First-principles data

We ran r2SCAN on the (001) surface of LaAg2Si2 in I4/mmm (ending in half a plane of Ag over Si) and found that its work function is 3.65 eV.